DFT results

r2SCAN predicts that CsLiHgTe₂ [I4̄m2, #119] has a formation enthalpy of -0.9 eV atom⁻¹.